Relaxed structures from a DFT study of Sn on Ga's site at the Ga core of the Frank partial of vacancy type in GaAs (F-43m)

They can include metastable forms and reference structures, such as a clean host or a free molecule. Learned potentials proposed many of the starting structures, and made any amorphous part.

The defect in the dipole's cell (As308Ga307Sn, charge +1), relaxed in r2SCAN:
616
Lattice="21.3215 -21.2769 -1.8854 20.0624 21.2769 1.9412 0 0 16.0337" pbc="T T T"
As 35.344 -3.781 -0.05
As 23.968 -11.875 0.049
Ga 26.286 -11.044 0.027
As 26.287 -8.585 0.031
Ga 28.532 -7.621 0
As 33.065 -7.473 0.022
Ga 7.867 -6.638 0.043
Ga 35.28 -6.324 0.044
As 28.494 -5.212 0.018
Ga 24.005 -4.545 0.04
As 7.917 -4.17 0.032
Ga 30.517 -3.868 -0.013
Ga 10.28 -3.617 -0.031
Ga 3.361 -2.955 0.03
Ga 37.694 -2.836 0.046
As 24.098 -2.111 0.039
Ga 29.513 -1.688 0.039
Ga 26.352 -1.217 0.015
As 3.5 -0.47 0.042
As 37.724 -0.345 0.046
As 19.109 -18.334 0.091
Ga 21.5 -17.575 0.093
As 21.584 -15.114 0.072
Ga 23.942 -14.337 0.059
Ga 16.947 -14.097 0.077
As 17.001 -11.634 0.07
Ga 19.347 -10.947 0.064
Ga 12.429 -10.4 0.077
As 19.378 -8.498 0.062
As 12.446 -7.946 0.089
Ga 21.7 -7.754 0.052
Ga 14.814 -7.389 0.059
As 21.706 -5.309 0.053
As 14.848 -4.958 0.061
Ga 17.193 -4.328 0.066
As 17.247 -1.91 0.089
Ga 19.56 -1.172 0.068
Ga 12.704 -0.597 0.096
Ga 14.957 2.114 0.216
As 12.602 1.734 0.872
Ga 9.472 7.56 1.784
As 7.359 6.18 1.937
As 14.093 7.649 1.923
As 9.53 10.02 1.874
As 16.31 11.019 1.947
Ga 11.685 11.309 1.908
Ga 27.459 -14.296 2.034
As 27.468 -11.794 2.039
Ga 29.681 -10.643 2.014
As 29.74 -8.177 2.031
Ga 25.149 -7.768 2.039
Ga 31.883 -6.865 2.039
As 25.147 -5.316 2.041
Ga 27.401 -4.385 2.026
As 31.763 -4.339 2.039
As 4.509 -3.834 2.032
Ga 6.898 -3.166 2.034
Sn 34.026 -2.906 2.047
As 27.722 -1.953 2.029
Ga 22.992 -1.246 2.048
As 7.175 -0.652 2.023
As 34.07 -0.158 2.04
Ga 4.817 0.318 2.021
Ga 31.803 1.047 2.029
As 22.987 1.18 2.045
Ga 25.291 1.959 2.032
As 4.971 2.819 2.01
As 32.15 3.505 2.021
Ga 7.378 3.604 2.018
Ga 34.541 4.038 2.023
As 25.299 4.364 2.023
As 18.538 4.522 2.043
Ga 27.642 4.933 2.02
Ga 20.825 5.303 2.025
As 34.651 6.522 2.012
As 27.723 7.365 2.005
As 20.846 7.742 1.992
Ga 30.099 7.871 2.007
Ga 23.159 8.481 1.996
Ga 16.339 8.575 1.962
As 30.123 10.326 1.999
As 23.188 10.925 1.982
Ga 25.527 11.607 1.988
Ga 18.616 11.861 1.964
As 25.564 14.054 1.978
As 18.642 14.319 1.954
Ga 20.984 15.104 1.966
As 21.051 17.564 1.957
As 22.682 -18.405 2.103
Ga 17.948 -17.48 2.097
As 25.117 -15.148 2.067
As 18.064 -15.005 2.081
Ga 20.427 -14.274 2.078
As 20.479 -11.812 2.068
As 13.547 -11.333 2.071
Ga 22.815 -11.044 2.056
Ga 15.899 -10.714 2.074
As 22.84 -8.587 2.053
As 15.923 -8.264 2.074
As 8.959 -7.564 2.055
Ga 18.269 -7.622 2.067
Ga 11.309 -6.962 2.064
As 18.295 -5.186 2.071
As 11.325 -4.479 2.07
Ga 20.607 -4.453 2.06
Ga 13.734 -4.115 2.066
As 20.688 -2.017 2.062
As 13.709 -1.72 2.075
Ga 16.085 -1.077 2.081
Ga 38.965 0.468 2.051
As 16.258 1.314 2.092
Ga 18.523 2.092 2.062
Ga 13.995 5.255 2.126
As 11.571 4.741 2.536
As 12.747 1.496 3.387
As 10.848 6.878 3.662
Ga 12.898 8.269 3.905
As 12.891 10.703 3.923
As 15.159 14.236 3.943
As 17.517 17.595 3.948
As 19.975 20.88 3.948
Ga 26.273 -11.044 4.046
As 26.278 -8.583 4.047
As 12.449 -7.935 4.045
Ga 28.508 -7.588 4.035
As 28.48 -5.189 4.041
Ga 24.009 -4.547 4.049
Ga 3.361 -2.958 4.029
Ga 29.511 -1.686 4.018
As 3.505 -0.474 4
Ga 1.17 0.4 3.997
As 30.522 0.502 4.049
As 26.394 1.156 4.046
Ga 21.859 2.02 4.05
Ga 15.043 2.108 4.027
As 8.555 2.612 4.045
As 35.622 3.067 4.038
Ga 3.753 3.652 3.996
As 28.732 4.123 4.044
As 21.914 4.453 4.037
Ga 31.115 4.496 4.044
Ga 24.219 5.196 4.043
Ga 17.433 5.343 4.045
As 31.208 6.948 4.019
Ga 33.573 7.486 4.021
As 24.271 7.625 4.001
As 17.44 7.776 3.986
Ga 26.609 8.28 3.988
Ga 19.736 8.583 3.998
As 26.641 10.713 3.986
As 19.75 11.033 3.975
Ga 29.015 11.254 4
Ga 15.134 11.752 3.952
Ga 22.077 11.797 3.983
As 22.123 14.254 3.972
Ga 24.477 14.97 3.983
Ga 17.479 15.123 3.956
Ga 19.889 18.403 3.957
As 19.111 -18.339 4.104
Ga 21.5 -17.58 4.108
As 21.582 -15.117 4.085
Ga 23.938 -14.342 4.075
Ga 16.945 -14.102 4.084
As 23.96 -11.877 4.063
As 17.001 -11.639 4.075
Ga 19.347 -10.949 4.073
Ga 12.436 -10.388 4.06
As 19.38 -8.5 4.069
Ga 21.702 -7.756 4.06
As 33.07 -7.487 4.051
Ga 14.813 -7.369 4.084
Ga 7.859 -6.634 4.059
Ga 35.282 -6.327 4.064
As 21.71 -5.311 4.061
As 14.839 -4.932 4.094
Ga 17.189 -4.324 4.076
As 7.902 -4.162 4.063
Ga 30.515 -3.864 4.088
As 35.344 -3.782 4.148
Ga 37.694 -2.834 4.072
As 24.099 -2.113 4.053
As 17.247 -1.906 4.067
Ga 19.559 -1.166 4.056
Ga 26.355 -1.222 4.051
Ga 12.71 -0.789 4.135
As 37.723 -0.344 4.056
Ga 8.249 0.11 4.148
Ga 35.388 0.547 4.081
As 19.561 1.264 4.091
As 15.172 4.501 4.086
Ga 10.27 -3.641 4.176
Ga 11.029 3.087 4.25
As 10.354 -1.223 4.816
Ga 28.603 1.838 4.806
Ga 9.559 7.316 5.787
As 9.595 9.867 5.833
As 7.347 6.143 5.901
As 13.995 7.52 5.939
Ga 11.685 11.286 5.928
Ga 27.494 -14.314 6.048
As 27.487 -11.806 6.036
Ga 29.714 -10.675 5.958
As 29.771 -8.193 6.007
Ga 31.885 -6.794 6.046
As 4.472 -3.849 6.042
As 27.741 -1.949 6.047
Ga 4.669 0.339 6.031
Ga 31.927 0.887 6.045
Ga 25.218 1.918 6.041
As 4.954 2.821 6
As 32.151 3.421 6.03
Ga 7.378 3.596 6.018
Ga 34.523 4.033 6.042
As 25.34 4.345 6.029
Ga 27.667 5.068 6.026
Ga 20.808 5.292 6.042
As 34.648 6.517 6.028
As 27.709 7.464 6.012
As 20.858 7.734 5.998
Ga 30.103 7.891 6.017
Ga 16.251 8.507 5.98
Ga 23.168 8.483 6.003
As 30.131 10.342 6.008
As 23.189 10.924 5.989
As 16.286 10.972 5.963
Ga 25.533 11.587 5.997
Ga 18.595 11.838 5.975
As 25.563 14.04 5.99
As 18.633 14.303 5.964
Ga 20.976 15.096 5.972
As 21.049 17.559 5.964
As 22.694 -18.404 6.115
Ga 17.937 -17.484 6.104
As 25.137 -15.148 6.075
As 18.059 -15.007 6.09
Ga 20.42 -14.274 6.086
As 20.476 -11.812 6.077
As 13.536 -11.311 6.078
Ga 22.81 -11.043 6.068
Ga 15.897 -10.727 6.079
As 22.837 -8.585 6.065
As 15.924 -8.283 6.076
Ga 25.145 -7.764 6.053
As 8.973 -7.571 6.061
Ga 18.268 -7.627 6.075
Ga 11.358 -7.09 6.077
As 25.144 -5.313 6.056
As 18.291 -5.193 6.077
As 11.411 -4.663 6.083
Ga 20.602 -4.459 6.066
Ga 27.396 -4.378 6.053
As 31.89 -4.274 6.053
Ga 13.746 -4.011 6.101
Ga 6.839 -3.166 6.064
Ga 34.055 -2.937 6.096
As 20.661 -2.026 6.068
As 13.857 -1.567 6.143
Ga 22.97 -1.257 6.056
Ga 16.206 -1.034 6.088
As 6.926 -0.637 6.084
As 34.121 -0.329 6.057
Ga 38.973 0.46 6.068
As 22.942 1.169 6.051
As 16.057 1.368 6.134
Ga 18.388 2.108 6.08
As 18.509 4.534 6.07
Ga 13.901 5.071 6.072
As 12.108 3.433 6.383
As 10.384 -1.187 7.342
Ga 28.609 1.836 7.278
As 10.706 6.857 7.844
Ga 12.831 8.19 7.937
As 12.877 10.653 7.938
Ga 26.287 -11.042 8.045
As 26.29 -8.584 8.05
Ga 28.534 -7.616 8.026
As 28.511 -5.207 8.039
As 7.917 -4.169 8.048
Ga 10.281 -3.617 7.985
Ga 3.361 -2.955 8.048
Ga 26.358 -1.217 8.042
Ga 8.336 0.206 7.963
Ga 1.167 0.401 8.037
As 30.528 0.502 8.04
As 26.396 1.161 8.035
As 8.587 2.819 8.046
As 35.617 3.049 8.04
Ga 3.773 3.653 8.005
As 28.733 4.13 8.013
As 21.922 4.451 8.04
Ga 31.12 4.488 8.02
Ga 24.224 5.195 8.015
As 31.209 6.944 8.018
Ga 33.569 7.502 8.025
As 24.269 7.624 8.013
As 17.448 7.776 7.982
Ga 26.607 8.277 8.033
Ga 19.742 8.581 7.992
As 26.638 10.709 8.012
As 19.751 11.03 7.981
Ga 29.01 11.252 8.01
Ga 15.114 11.739 7.961
Ga 22.075 11.792 7.99
As 15.152 14.229 7.964
As 22.113 14.247 7.981
Ga 24.463 14.959 7.987
Ga 17.472 15.122 7.964
As 17.52 17.596 7.968
Ga 19.895 18.405 7.969
As 20.001 20.882 7.958
As 19.108 -18.34 8.108
Ga 21.496 -17.576 8.11
As 21.583 -15.115 8.089
Ga 23.941 -14.337 8.076
Ga 16.945 -14.097 8.094
As 23.968 -11.874 8.066
As 17 -11.634 8.087
Ga 19.346 -10.947 8.081
Ga 12.428 -10.399 8.094
As 19.378 -8.498 8.079
As 12.446 -7.946 8.106
Ga 21.699 -7.754 8.07
As 33.07 -7.462 8.051
Ga 14.814 -7.389 8.076
Ga 7.867 -6.638 8.06
Ga 35.271 -6.27 8.072
As 21.706 -5.309 8.07
As 14.848 -4.958 8.078
Ga 24.004 -4.544 8.06
Ga 17.192 -4.328 8.083
Ga 30.55 -3.877 8.057
As 35.287 -3.74 8.078
Ga 37.645 -2.846 8.076
As 24.101 -2.11 8.056
As 17.247 -1.91 8.105
Ga 29.536 -1.696 8.053
Ga 19.56 -1.172 8.085
Ga 12.704 -0.597 8.112
As 3.501 -0.47 8.06
As 37.713 -0.352 8.067
Ga 35.365 0.52 8.07
As 19.567 1.258 8.053
Ga 21.862 2.018 8.056
As 15.112 4.517 8.117
Ga 17.388 5.345 8.079
Ga 14.956 2.114 8.233
Ga 10.732 4.348 8.163
As 12.602 1.734 8.889
Ga 9.472 7.563 9.802
As 14.094 7.649 9.941
As 9.532 10.023 9.893
Ga 11.684 11.323 9.929
Ga 29.685 -10.628 10.031
As 29.76 -8.162 10.047
Ga 27.407 -4.387 10.043
As 4.51 -3.834 10.049
As 27.727 -1.955 10.046
As 7.175 -0.652 10.04
Ga 4.818 0.318 10.038
Ga 31.871 1 10.046
Ga 25.291 1.959 10.049
As 4.971 2.819 10.027
As 32.155 3.48 10.038
Ga 7.378 3.605 10.035
Ga 34.539 4.037 10.04
As 25.299 4.365 10.039
Ga 27.642 4.934 10.036
Ga 20.825 5.303 10.042
As 7.359 6.182 9.955
As 34.65 6.522 10.029
As 27.723 7.365 10.021
As 20.846 7.742 10.009
Ga 30.1 7.869 10.024
Ga 23.159 8.482 10.013
Ga 16.339 8.575 9.98
As 30.123 10.325 10.016
As 23.188 10.925 9.999
As 16.311 11.018 9.969
Ga 25.527 11.607 10.005
Ga 18.615 11.862 9.981
As 25.564 14.054 9.994
As 18.641 14.319 9.974
Ga 20.982 15.104 9.983
As 21.052 17.564 9.979
As 22.683 -18.405 10.118
Ga 17.939 -17.485 10.109
As 25.119 -15.147 10.083
As 18.063 -15.009 10.097
Ga 20.425 -14.275 10.094
Ga 27.46 -14.292 10.051
As 20.479 -11.813 10.084
As 27.473 -11.79 10.056
As 13.546 -11.332 10.087
Ga 22.815 -11.045 10.073
Ga 15.898 -10.713 10.09
As 22.84 -8.587 10.07
As 15.922 -8.264 10.091
Ga 25.148 -7.768 10.056
As 8.959 -7.564 10.072
Ga 18.269 -7.621 10.084
Ga 11.309 -6.961 10.081
Ga 31.889 -6.789 10.056
As 25.15 -5.316 10.058
As 18.294 -5.185 10.088
As 11.325 -4.479 10.087
Ga 20.606 -4.453 10.076
As 31.89 -4.277 10.056
Ga 13.734 -4.115 10.083
Ga 6.899 -3.166 10.051
Ga 34.051 -2.933 10.063
As 20.689 -2.017 10.078
As 13.708 -1.72 10.092
Ga 22.993 -1.246 10.064
Ga 16.085 -1.077 10.098
As 34.063 -0.304 10.057
Ga 38.958 0.459 10.068
As 22.987 1.18 10.061
As 16.257 1.314 10.108
Ga 18.523 2.092 10.078
As 18.538 4.522 10.059
Ga 13.995 5.255 10.143
As 11.571 4.741 10.554
As 12.746 1.496 11.404
As 10.849 6.88 11.678
Ga 12.897 8.272 11.922
As 12.892 10.706 11.94
Ga 28.51 -7.584 12.042
Ga 3.361 -2.958 12.044
Ga 29.535 -1.694 12.029
As 3.506 -0.475 12.017
Ga 1.169 0.4 12.01
Ga 35.364 0.522 12.044
Ga 15.043 2.108 12.044
As 35.618 3.051 12.047
Ga 3.753 3.653 12.012
As 31.209 6.943 12.033
Ga 33.572 7.487 12.034
As 24.271 7.625 12.018
As 17.441 7.775 12.003
Ga 26.609 8.28 12.004
Ga 19.736 8.584 12.014
As 26.641 10.713 12.003
As 19.751 11.033 11.992
Ga 29.015 11.254 12.016
Ga 15.131 11.764 11.969
Ga 22.077 11.796 12
As 15.151 14.244 11.96
As 22.123 14.253 11.989
Ga 24.477 14.97 12
Ga 17.469 15.128 11.973
As 17.508 17.598 11.965
Ga 19.878 18.402 11.974
As 19.972 20.878 11.965
As 19.111 -18.339 12.116
Ga 21.5 -17.579 12.122
As 21.582 -15.117 12.101
Ga 23.938 -14.341 12.091
Ga 16.945 -14.102 12.097
As 23.961 -11.877 12.079
As 17.001 -11.639 12.091
Ga 26.274 -11.042 12.061
Ga 19.347 -10.949 12.089
Ga 12.436 -10.388 12.076
As 26.281 -8.582 12.063
As 19.38 -8.5 12.086
As 12.449 -7.935 12.062
Ga 21.701 -7.756 12.076
As 33.075 -7.475 12.055
Ga 14.813 -7.368 12.101
Ga 7.859 -6.635 12.076
Ga 35.273 -6.272 12.069
As 21.709 -5.311 12.077
As 28.498 -5.185 12.054
As 14.839 -4.932 12.111
Ga 24.008 -4.546 12.063
Ga 17.189 -4.324 12.093
As 7.902 -4.162 12.08
Ga 30.549 -3.875 12.051
As 35.287 -3.741 12.053
Ga 37.644 -2.845 12.075
As 24.102 -2.112 12.069
As 17.247 -1.906 12.083
Ga 19.559 -1.166 12.073
Ga 26.361 -1.223 12.057
As 37.712 -0.35 12.069
As 30.529 0.502 12.053
As 26.395 1.156 12.061
As 19.561 1.264 12.108
Ga 21.858 2.02 12.066
As 8.556 2.612 12.062
As 28.733 4.123 12.059
As 15.172 4.5 12.103
As 21.914 4.453 12.053
Ga 31.119 4.487 12.052
Ga 24.218 5.196 12.059
Ga 17.433 5.342 12.062
Ga 10.27 -3.642 12.193
Ga 12.71 -0.789 12.152
Ga 8.25 0.11 12.165
Ga 11.029 3.087 12.268
As 10.354 -1.223 12.833
Ga 28.608 1.834 12.811
Ga 9.559 7.32 13.803
As 9.597 9.872 13.848
As 7.348 6.144 13.917
Ga 11.684 11.3 13.94
Ga 29.714 -10.675 13.972
As 29.771 -8.193 14.018
Ga 31.885 -6.794 14.046
Ga 34.054 -2.937 14.028
Ga 4.669 0.339 14.047
As 4.954 2.821 14.016
As 32.151 3.421 14.046
Ga 7.378 3.597 14.034
Ga 34.523 4.033 14.043
As 25.34 4.345 14.044
Ga 27.667 5.068 14.04
As 34.648 6.517 14.041
As 13.995 7.519 13.954
As 27.708 7.463 14.028
As 20.858 7.734 14.015
Ga 30.103 7.891 14.029
Ga 16.251 8.507 13.996
Ga 23.168 8.483 14.02
As 30.131 10.342 14.023
As 23.189 10.924 14.006
As 16.287 10.972 13.975
Ga 25.533 11.587 14.013
Ga 18.594 11.839 13.991
As 25.563 14.04 14.007
As 18.631 14.304 13.978
Ga 20.974 15.095 13.988
As 21.05 17.558 13.976
As 22.694 -18.403 14.131
Ga 17.945 -17.479 14.116
As 25.137 -15.148 14.092
As 18.061 -15.003 14.106
Ga 20.423 -14.273 14.102
Ga 27.494 -14.314 14.064
As 20.477 -11.811 14.094
As 27.487 -11.807 14.052
As 13.536 -11.312 14.094
Ga 22.811 -11.042 14.083
Ga 15.897 -10.727 14.095
As 22.838 -8.584 14.081
As 15.924 -8.283 14.093
Ga 25.145 -7.764 14.067
As 8.973 -7.571 14.078
Ga 18.268 -7.627 14.091
Ga 11.358 -7.09 14.094
As 25.144 -5.313 14.068
As 18.291 -5.193 14.093
As 11.411 -4.663 14.101
Ga 20.602 -4.459 14.082
Ga 27.396 -4.378 14.056
As 31.89 -4.275 14.054
Ga 13.746 -4.011 14.118
As 4.472 -3.849 14.058
Ga 6.84 -3.167 14.081
As 20.661 -2.026 14.084
As 27.74 -1.949 14.061
Ga 22.97 -1.257 14.071
Ga 16.206 -1.034 14.105
As 6.926 -0.637 14.101
As 34.121 -0.329 14.057
Ga 38.973 0.459 14.067
Ga 31.927 0.887 14.051
As 22.942 1.169 14.067
Ga 25.218 1.918 14.055
Ga 18.388 2.108 14.097
As 18.509 4.533 14.087
Ga 13.901 5.07 14.089
Ga 20.808 5.292 14.059
As 13.857 -1.567 14.16
As 16.057 1.367 14.151
As 12.109 3.432 14.4
Ga 28.603 1.839 15.283
As 10.384 -1.188 15.359
As 10.706 6.856 15.859
As 12.877 10.653 15.948
Ga 8.336 0.205 15.98
As 30.52 0.502 16.045
Ga 35.388 0.544 16.033
As 35.622 3.064 16.048
Ga 3.773 3.653 16.021
As 28.731 4.13 16.028
Ga 31.116 4.497 16.028
Ga 24.224 5.194 16.031
As 31.208 6.95 16.033
Ga 33.569 7.501 16.039
As 24.269 7.624 16.03
As 17.448 7.776 15.997
Ga 12.831 8.19 15.951
Ga 26.608 8.277 16.05
Ga 19.742 8.581 16.008
As 26.638 10.709 16.029
As 19.751 11.03 15.997
Ga 29.01 11.251 16.027
Ga 15.114 11.739 15.969
Ga 22.075 11.792 16.007
As 15.152 14.229 15.955
As 22.113 14.247 15.997
Ga 24.463 14.959 16.004
Ga 17.472 15.122 15.979
As 17.521 17.596 15.96
Ga 19.895 18.405 15.977
As 20.001 20.882 15.971
Ga 1.168 0.402 16.051
As 26.395 1.161 16.051
As 19.568 1.258 16.07
Ga 21.863 2.017 16.072
As 8.587 2.819 16.062
As 15.113 4.517 16.133
As 21.922 4.451 16.057
Ga 17.388 5.345 16.096
Ga 10.731 4.348 16.179
